Simulation summary

According to DFT (r2SCAN), WS3 (P4/mbm, tetragonal) (remark: doubtful: it includes the strain energy of another functional's geometry) has a total energy with respect to the P6/mmm structure of -216.6 meV/atom.